r2SCAN+rVV10 with HSE06 band edges run on GeSeS (space group P21/c), Cr on Ge's site, in the growth that favours it most finished: formation energy (EF = Eg/2) = 1.50 eV
r2SCAN+rVV10 with HSE06 band edges run on orthorhombic Au1 La2 Sc1 Te5 (space group Cmc2₁, No. 36), Te vacancy defect, 4a site (0, 0.04, 0.62), most favorable growth conditions for the defect finished: formation energy (EF = Eg/2) = 0.97 eV
r2SCAN with HSE06 band edges run on orthorhombic ordered Ga₀.₂Al₀.₈P (space group Imm2, No. 44), Mg on the Ga site, Δμ at the growth limit of lowest defect ΔHf (remark: further charges may be stable) finished: formation energy (EF = Eg/2) = 0.68 eV
r2SCAN+rVV10 with HSE06 band edges run on rhombohedral Au1 S2 Y1 (space group R3̄m, No. 166), Mg on the Y site, Δμ at the growth limit of lowest defect ΔHf finished: formation energy (EF = Eg/2) = 0.08 eV